{"compound": "rutile SnO2", "space_group": "P42/mnm", "system": "Co on Sn's site, neutral, 1 unpaired electron", "method": "HSE", "interatomic separation r(Co-O) for the 2 O atoms closest to Co [Å]": 1.91, "radial force constant k_r between Co and each of its 2 nearest O neighbours [eV/Å²]": 2.5, "Co–O distance (3rd to 6th nearest O atoms) [Å]": 1.93, "spring constant for stretching between cobalt and the 3rd to 6th closest oxygen atoms [eV/Å²]": 4.1}